Simulation summary

ωB97M-V/SMD//B3LYP-D4 with no outer waters run on aqueous conversion of [Ge(C3H2O4)(H2O)] (trigonal pyramidal, singlet, ligand bound by 2 carboxyl O) to [Ge(C3H2O4)(H2O)2] (seesaw, singlet, ligand bound by 2 carboxyl O), balanced by liquid water; ligand, in any protonation state: malonate (remark: not checked against measurements) finished: standard Gibbs free energy change at 25 °C = 8.6 kJ mol⁻¹
r2SCAN-D4/SMD//B3LYP-D4 with no outer waters run on the aqueous conversion of [Cu(C2H3O3)(H2O)] (distorted T-shaped, singlet, ligand bound by 1 alcohol OH and 1 carboxyl O, protonated at coordinated alcohol O) to [Cu(C2H3O3)(H2O)2] (T-shaped, singlet, ligand bound by 1 carboxyl O, protonated at alcohol O), balanced by liquid water; ligand, in any protonation state: glycolate (remark: not checked against measurements) finished: standard Gibbs free energy change at 25 °C = -2.8 kJ mol⁻¹
ωB97M-V/SMD//B3LYP-D4 with no outer waters run on aqueous conversion of [La(C2H4NO2)(OH)(H2O)7]⁺ (tricapped trigonal prismatic, singlet, ligand bound by 1 carboxyl O) to [La(C2H4NO2)(OH)(H2O)3]⁺ (octahedral, singlet, ligand bound by 1 amine N and 1 carboxyl O), balanced by liquid water; ligand, in any protonation state: glycinate (remark: not checked against measurements) finished: standard Gibbs free energy change at 25 °C = -12.0 kJ mol⁻¹
ωB97M-V/SMD//B3LYP-D4 with 12 explicit outer waters and a learned potential's vibrations run on aqueous conversion of [Pb(C4H5O6)(H2O)3]⁺ (seesaw, singlet, ligand bound by 1 carboxyl O, protonated at alcohol O ×2 and carboxyl O) to [Pb(C4H5O6)(H2O)2]⁺ (pyramidal, with the ion at the apex, singlet, ligand bound by 1 alcohol OH and 1 carboxyl O, protonated at alcohol O, carboxyl O and coordinated alcohol O), balanced by liquid water; ligand, in any protonation state: L-tartrate (remark: not checked against measurements; unsure by about 10 kJ/mol) finished: standard Gibbs free energy change at 25 °C = 8.0 kJ mol⁻¹
LC-ωPBE-D3(BJ)/SMD//B3LYP-D4 with no outer waters run on aqueous conversion of [Fe(C2H4NO2)2(H2O)2] (octahedral, quintet, ligand bound by 2 amine N and 2 carboxyl O) to [Fe(C2H4NO2)2(H2O)3] (octahedral, quintet, ligand bound by 2 amine N and 1 carboxyl O), balanced by liquid water; ligand, in any protonation state: glycinate (remark: not checked against measurements) finished: standard Gibbs free energy change at 25 °C = 28.7 kJ mol⁻¹
PBE0-D3(BJ)/SMD//B3LYP-D4 with no outer waters run on aqueous conversion of [Cd(C4H4O6)(H2O)5] (capped trigonal prismatic, singlet, ligand bound by 1 alcohol OH and 1 carboxyl O, protonated at alcohol O and coordinated alcohol O) to [Cd(C4H4O6)(H2O)4] (octahedral, singlet, ligand bound by 2 carboxyl O, protonated at alcohol O ×2), balanced by liquid water; ligand, in any protonation state: L-tartrate (remark: not checked against measurements) finished: standard Gibbs free energy change at 25 °C = -15.1 kJ mol⁻¹
LC-ωPBE-D3(BJ)/SMD//B3LYP-D4 with no outer waters run on aqueous conversion of [Zr(C3H7NO2)(OH)4(H2O)] (distorted octahedral, singlet, ligand bound by 1 carboxyl O, protonated at amine N) to [Zr(C3H6NO2)(OH)3(H2O)2] (capped octahedral, singlet, ligand bound by 1 amine N and 1 carboxyl O), balanced by liquid water; ligand, in any protonation state: β-alaninate (remark: not checked against measurements) finished: standard Gibbs free energy change at 25 °C = 16.4 kJ mol⁻¹
r2SCAN-D4/SMD//B3LYP-D4 with no outer waters run on aqueous conversion of [Zr(C5H8NO2)(OH)3(H2O)] (distorted octahedral, singlet, ligand bound by 1 amine N and 1 carboxyl O) to [Zr(C5H8NO2)(OH)3(H2O)2] (pentagonal bipyramidal, singlet, ligand bound by 1 amine N and 1 carboxyl O), balanced by liquid water; ligand, in any protonation state: L-prolinate (remark: not checked against measurements) finished: standard Gibbs free energy change at 25 °C = 25.4 kJ mol⁻¹
ωB97M-V/SMD//B3LYP-D4 with no outer waters run on aqueous conversion of [Zr(H3SiO4)(OH)2(H2O)3]⁺ (distorted octahedral, singlet, ligand bound by 1 O, protonated at O ×3) to [Zr(H3SiO4)(OH)2(H2O)5]⁺ (dodecahedral, singlet, ligand bound by 1 O, protonated at O ×3), balanced by liquid water; ligand, in any protonation state: silicate (remark: not checked against measurements) finished: standard Gibbs free energy change at 25 °C = 37.6 kJ mol⁻¹
PBE0-D3(BJ)/SMD//B3LYP-D4 with no outer waters run on aqueous conversion of [Ce(C2O4)(OH)(H2O)5]⁺ (square antiprismatic, singlet, ligand bound by 2 carboxyl O) to [CeO(C2HO4)(H2O)4]⁺ (pentagonal bipyramidal, singlet, ligand bound by 2 carboxyl O, protonated at carboxyl O), balanced by liquid water; ligand, in any protonation state: oxalate (remark: not checked against measurements) finished: standard Gibbs free energy change at 25 °C = 5.1 kJ mol⁻¹
PBE0-D3(BJ)/SMD//B3LYP-D4 with no outer waters run on aqueous conversion of [Ir(C2H7NO)(H2O)4]³⁺ (octahedral, singlet, ligand bound by 1 alcohol OH and 1 amine N, protonated at coordinated alcohol O) to [Ir(C2H7NO)(H2O)5]³⁺ (octahedral, singlet, ligand bound by 1 amine N, protonated at alcohol O), balanced by liquid water; ligand, in any protonation state: ethanolamine (remark: not checked against measurements) finished: standard Gibbs free energy change at 25 °C = 13.6 kJ mol⁻¹
ωB97M-V/SMD//B3LYP-D4 with no outer waters run on aqueous conversion of [Ce(C2H7O7P2)(H2O)7]³⁺ (tricapped trigonal prismatic, singlet, ligand bound by 2 phosphoryl O, protonated at alcohol O and phosphoryl O ×3) to [Ce(C2H7O7P2)(H2O)8]³⁺ (capped square antiprismatic, singlet, ligand bound by 1 phosphoryl O, protonated at alcohol O and phosphoryl O ×3), balanced by liquid water; ligand, in any protonation state: 1-hydroxyethane-1,1-diphosphonate (remark: not checked against measurements) finished: standard Gibbs free energy change at 25 °C = 26.2 kJ mol⁻¹
r2SCAN-D4/SMD//B3LYP-D4 with no outer waters run on aqueous conversion of [Zr(HPO4)(OH)(H2O)4]⁺ (pentagonal bipyramidal, singlet, ligand bound by 2 phosphoryl O, protonated at phosphoryl O) to [Zr(HPO4)(OH)(H2O)5]⁺ (dodecahedral, singlet, ligand bound by 2 phosphoryl O, protonated at phosphoryl O), balanced by liquid water; ligand, in any protonation state: phosphate (remark: not checked against measurements) finished: standard Gibbs free energy change at 25 °C = 15.9 kJ mol⁻¹
ωB97M-V/SMD//B3LYP-D4 with no outer waters run on aqueous conversion of [VO(C3H3O4)(C3H4O4)(OH)]⁺ (distorted octahedral, singlet, ligand bound by 4 carboxyl O, protonated at carboxyl O ×3) to [VO(C3H3O4)(C3H4O4)(OH)(H2O)2]⁺ (octahedral, singlet, ligand bound by 2 carboxyl O, protonated at carboxyl O ×3), balanced by liquid water; ligand, in any protonation state: malonate (remark: not checked against measurements) finished: standard Gibbs free energy change at 25 °C = 11.5 kJ mol⁻¹
LC-ωPBE-D3(BJ)/SMD//B3LYP-D4 with no outer waters run on aqueous conversion of [Pd(C2H4NO2)2] (square planar, singlet, ligand bound by 2 amine N and 2 carboxyl O) to [Pd(C2H4NO2)2(H2O)] (square planar, singlet, ligand bound by 2 amine N and 1 carboxyl O), balanced by liquid water; ligand, in any protonation state: glycinate (remark: not checked against measurements) finished: standard Gibbs free energy change at 25 °C = 37.3 kJ mol⁻¹
LC-ωPBE-D3(BJ)/SMD//B3LYP-D4 with no outer waters run on aqueous conversion of [Zr(C6H4NO2)(OH)3(H2O)] (distorted octahedral, singlet, ligand bound by 1 carboxyl O and 1 ring N) to [Zr(C6H4NO2)(OH)3] (trigonal bipyramidal, singlet, ligand bound by 1 carboxyl O and 1 ring N), balanced by liquid water; ligand, in any protonation state: picolinate (remark: not checked against measurements) finished: standard Gibbs free energy change at 25 °C = 17.9 kJ mol⁻¹
ωB97M-V/SMD//B3LYP-D4 with no outer waters run on aqueous conversion of [Pb(C3H2O4)2(H2O)]²⁻ (distorted seesaw, singlet, ligand bound by 3 carboxyl O) to [Pb(C3H2O4)2]²⁻ (seesaw, singlet, ligand bound by 4 carboxyl O), balanced by liquid water; ligand, in any protonation state: malonate (remark: not checked against measurements) finished: standard Gibbs free energy change at 25 °C = -12.2 kJ mol⁻¹
ωB97M-V/SMD//B3LYP-D4 with no outer waters run on aqueous conversion of [Sn(CH2N5)(CH3N5)(OH)] (distorted trigonal pyramidal, singlet, ligand bound by 2 ring N, protonated at ring N) to [Sn(CH2N5)2(H2O)2] (seesaw, singlet, ligand bound by 2 ring N), balanced by liquid water; ligand, in any protonation state: 5-aminotetrazolate (remark: not checked against measurements) finished: standard Gibbs free energy change at 25 °C = 21.0 kJ mol⁻¹
ωB97M-V/SMD//B3LYP-D4 with no outer waters run on aqueous conversion of [Cd(C3H4N2)2(H2O)4]²⁺ (octahedral, singlet, ligand bound by 2 ring N, protonated at ring N ×2) to [Cd(C3H4N2)2(H2O)3]²⁺ (trigonal bipyramidal, singlet, ligand bound by 2 ring N, protonated at ring N ×2), balanced by liquid water; ligand, in any protonation state: imidazole (remark: not checked against measurements) finished: standard Gibbs free energy change at 25 °C = 5.9 kJ mol⁻¹
PBE0-D3(BJ)/SMD//B3LYP-D4 with no outer waters run on aqueous conversion of [Ru(NO3)2(H2O)4] (octahedral, singlet, ligand bound by 2 O) to [Ru(NO3)2(H2O)3] (octahedral, singlet, ligand bound by 3 O), balanced by liquid water; ligand, in any protonation state: nitrate (remark: not checked against measurements) finished: standard Gibbs free energy change at 25 °C = 17.6 kJ mol⁻¹
ωB97M-V/SMD//B3LYP-D4 with 12 explicit outer waters and a learned potential's vibrations run on the aqueous conversion of [Ru(C3H2O4)2(H2O)2]²⁻ (octahedral, singlet, ligand bound by 4 carboxyl O) to [Ru(C3H2O4)2(H2O)3]²⁻ (octahedral, singlet, ligand bound by 3 carboxyl O), balanced by liquid water; ligand, in any protonation state: malonate (remark: not checked against measurements; unsure by about 10 kJ/mol) finished: standard Gibbs free energy change at 25 °C = 9.0 kJ mol⁻¹
ωB97M-V/SMD//B3LYP-D4 with no outer waters run on aqueous conversion of [NbO(C10H13N2O8)(H2O)] (distorted pentagonal bipyramidal, singlet, ligand bound by 2 amine N and 3 carboxyl O, protonated at carboxyl O) to [Nb(C10H12N2O8)(OH)] (pentagonal bipyramidal, singlet, ligand bound by 2 amine N and 4 carboxyl O), balanced by liquid water; ligand, in any protonation state: ethylenediaminetetraacetate (remark: not checked against measurements) finished: standard Gibbs free energy change at 25 °C = -11.1 kJ mol⁻¹
ωB97M-V/SMD//B3LYP-D4 with no outer waters run on aqueous conversion of [WF4(OH)(H2O)]⁻ (octahedral, triplet) to [WF4(OH)(H2O)]⁻ (octahedral, singlet) (remark: not checked against measurements) finished: standard Gibbs free energy change at 25 °C = 73.5 kJ mol⁻¹
r2SCAN-D4/SMD//B3LYP-D4 with no outer waters run on aqueous conversion of [Mn(C6H5O7)(OH)(H2O)4]²⁻ (distorted octahedral, sextet, ligand bound by 1 carboxyl O, protonated at alcohol O) to [Mn(C6H5O7)(OH)(H2O)]²⁻ (trigonal bipyramidal, sextet, ligand bound by 1 alcohol OH and 2 carboxyl O, protonated at coordinated alcohol O), balanced by liquid water; ligand, in any protonation state: citrate (remark: not checked against measurements) finished: standard Gibbs free energy change at 25 °C = -30.1 kJ mol⁻¹
r2SCAN-D4/SMD//B3LYP-D4 with no outer waters run on aqueous conversion of [Ce(CO3)(H2O)7]⁺ (capped square antiprismatic, doublet, ligand bound by 2 O) to [Ce(CO3)(H2O)6]⁺ (dodecahedral, doublet, ligand bound by 2 O), balanced by liquid water; ligand, in any protonation state: carbonate (remark: not checked against measurements; Ce's f orbital was held fixed, which can move it by several kJ/mol) finished: standard Gibbs free energy change at 25 °C = 1.9 kJ mol⁻¹
r2SCAN-D4/SMD//B3LYP-D4 with no outer waters run on aqueous conversion of [Mn(C2H7O7P2)(H2O)4]⁺ (octahedral, sextet, ligand bound by 2 phosphoryl O, protonated at alcohol O and phosphoryl O ×3) to [Mn(C2H7O7P2)(H2O)3]⁺ (octahedral, sextet, ligand bound by 1 alcohol OH and 2 phosphoryl O, protonated at coordinated alcohol O and phosphoryl O ×3), balanced by liquid water; ligand, in any protonation state: 1-hydroxyethane-1,1-diphosphonate (remark: not checked against measurements) finished: standard Gibbs free energy change at 25 °C = 9.7 kJ mol⁻¹
LC-ωPBE-D3(BJ)/SMD//B3LYP-D4 with no outer waters run on aqueous conversion of [VO(C2H6O7P2)(H2O)3] (distorted octahedral, doublet, ligand bound by 2 phosphoryl O, protonated at alcohol O and phosphoryl O ×2) to [VO(C2H6O7P2)(H2O)2] (octahedral, doublet, ligand bound by 1 alcohol OH and 2 phosphoryl O, protonated at coordinated alcohol O and phosphoryl O ×2), balanced by liquid water; ligand, in any protonation state: 1-hydroxyethane-1,1-diphosphonate (remark: not checked against measurements) finished: standard Gibbs free energy change at 25 °C = -6.7 kJ mol⁻¹
PBE0-D3(BJ)/SMD//B3LYP-D4 with no outer waters run on aqueous conversion of [Ce(C6H5O7)(OH)(H2O)4] (square antiprismatic, singlet, ligand bound by 1 alcohol O and 2 carboxyl O, protonated at carboxyl O) to [Ce(C6H5O7)(OH)(H2O)3] (capped octahedral, singlet, ligand bound by 1 alcohol O and 2 carboxyl O, protonated at carboxyl O), balanced by liquid water; ligand, in any protonation state: citrate (remark: not checked against measurements) finished: standard Gibbs free energy change at 25 °C = -3.9 kJ mol⁻¹
LC-ωPBE-D3(BJ)/SMD//B3LYP-D4 with no outer waters run on aqueous conversion of [Sb(O2)(OH)5]²⁻ (octahedral, singlet, ligand bound by 1 O) to [SbO(HO2)(OH)4]²⁻ (octahedral, singlet, ligand bound by 1 O, protonated at O), balanced by liquid water; ligand, in any protonation state: peroxide (remark: not checked against measurements) finished: standard Gibbs free energy change at 25 °C = -1.1 kJ mol⁻¹
ωB97M-V/SMD//B3LYP-D4 with 12 explicit outer waters and a learned potential's vibrations run on aqueous conversion of [Ca(SO4)(OH)(H2O)5]⁻ (capped trigonal prismatic, singlet, ligand bound by 1 sulfuryl O) to [Ca(SO4)(OH)(H2O)5]⁻ (pentagonal bipyramidal, singlet, ligand bound by 1 sulfuryl O), ligand, in any protonation state: sulfate (remark: not checked against measurements; unsure by about 10 kJ/mol) finished: standard Gibbs free energy change at 25 °C = 14.0 kJ mol⁻¹
r2SCAN-D4/SMD//B3LYP-D4 with no outer waters run on aqueous conversion of [Mn(C3H2O4)(OH)(H2O)3]⁻ (trigonal bipyramidal, sextet, ligand bound by 1 carboxyl O) to [Mn(C3H2O4)(OH)(H2O)2]⁻ (trigonal bipyramidal, sextet, ligand bound by 2 carboxyl O), balanced by liquid water; ligand, in any protonation state: malonate (remark: not checked against measurements) finished: standard Gibbs free energy change at 25 °C = -12.4 kJ mol⁻¹